Simulation summary

Q: What does HSE06 give for defect complex of an oxygen vacancy and an added sulfur atom near the a-SiO₂/a-InGaZnO₄ heterointerface (3.3 Å into the a-InGaZnO₄ from interface 1) (remark: one site in one model; a metastable level; the glass itself may hold the carrier; the passivant doesn't stay bonded at the defect; includes a wider rearrangement of the stack; an unsure charge correction; this method missed its lab check)?
A: The E(+5/+4) − E_V, with E_V of amorphous InGaZnO₄ is 1.92 eV.